DFT results

chalcopyrite ZnGeAs2 (I-42d) by vdW-DF3-opt2 → ΔE_f -0.13 eV atom⁻¹; vs experiment: formation enthalpy -73.2 kJ/mol
V₂RhC (R3m) by DFT (r2SCAN) → ΔE_f -0.56 eV atom⁻¹
ZrSi₂C₃ (Imm2) by DFT (r2SCAN) → ΔE_f -0.18 eV atom⁻¹
BVO₄ (I4₁/amd) by DFT (r2SCAN) → ΔE_f -2.38 eV atom⁻¹
Cd₃HgTe₄ (Amm2) by PET-MAD-S 1.6 (machine-learned potential) → ΔE_f -0.44 eV atom⁻¹
Ag₂SnCdCl₆ (R3) by MS1 → ΔE_f -0.77 eV atom⁻¹
PtPd₆Cu (Fm-3m) by DFT (r2SCAN) → ΔE_f -0.06 eV atom⁻¹
MgY₂Zn (Fm-3m) by optB86b-vdW → ΔE_f -0.20 eV atom⁻¹
Zr₈Sn₃Ge (P422) by r2SCAN+rVV10 → ΔE_f -0.61 eV atom⁻¹
Cs2SnF3Br (I4mm) by hybrid DFT (HSE06) (remark: doubtful: it includes the strain energy of another functional's geometry) → ΔE_f -2.36 eV atom⁻¹
Ag₃CuPd₂Sn₂ (Amm2) by LAK (remark: doubtful: it includes the strain energy of another functional's geometry) → ΔE_f -0.01 eV atom⁻¹
Ga₃AlN₃As (Pm) by SCAN (remark: doubtful: it includes the strain energy of another functional's geometry) → ΔE_f -0.49 eV atom⁻¹
Ga₄PN₃ (R3m) by hybrid DFT (HSE06) (remark: doubtful: it includes the strain energy of another functional's geometry) → ΔE_f -0.32 eV atom⁻¹
Pt₇Sb (Fm-3m) by DFT (r2SCAN) → ΔE_f -0.10 eV atom⁻¹
InGa₂Te₂ (R3m) by DFT (LDA) → ΔE_f -0.21 eV atom⁻¹
Ca₂ScAuO₆ (Fm-3m) by RPA@r2SCAN → ΔE_f -2.15 eV atom⁻¹
Mg₆IrAg₂ (P-3m1) by LAK → ΔE_f -0.13 eV atom⁻¹
NaAg₂AlF₆ (R-3) by r2SCAN+rVV10 → ΔE_f -2.68 eV atom⁻¹
CdAlBiTe (R3m) by mBEEF → ΔE_f -0.29 eV atom⁻¹
Ba₂In₃Ge (R-3m) by DFT (r2SCAN) → ΔE_f -0.53 eV atom⁻¹
zinc germanate (Pbam) by DFT (r2SCAN) → ΔE_f -1.67 eV atom⁻¹
Pt₃Ag₂Cu (P-3m1) by DFT (r2SCAN) → ΔE_f -0.11 eV atom⁻¹
Li3YAs2 (P-3m1) by hybrid DFT (HSE06) → ΔE_f -1.16 eV atom⁻¹
Sn₃WS₂Se₃ (P3m1) by hybrid DFT (HSE06) (remark: doubtful: it includes the strain energy of another functional's geometry) → ΔE_f -0.12 eV atom⁻¹